{"compound": "CuAlSnSe4", "space_group": "I-4", "method": "r2SCAN+rVV10", "ρ_calc [g/cm^3]": 5.07, "energy relative to the most stable decomposition products [meV atom⁻¹]": 11, "E_coh [eV/atom]": 3.76}
{"compound": "TaMn2B4", "space_group": "Immm", "method": "DFT-r2SCAN", "ρ_calc [g/cm^3]": 8.99, "energy relative to the most stable decomposition products [meV atom⁻¹]": -13, "E_coh [eV/atom]": 6.20, "density of states at the Fermi energy [per eV per atom]": 0.24}